Q: What does PET-MAD-S 1.6 (machine-learned potential) give for CaSiTeO6 (space group P312)?
A: The bulk modulus is 126 GPa.

Task: estimate the mBJ result for AuScO (space group P4/nmm).
Answer: theoretical electronic band gap 0.0 eV